monoclinic HfO2 [P21/c], Sr on Hf's site next to Ti on Hf's site by HSE (remark: the host may rearrange around Sr_Hf–Ti_Hf(0); the host may rearrange around Sr_Hf(0)) → pairing energy (isolated defects minus complex) for neutral pair from neutral constituents 0.85 eV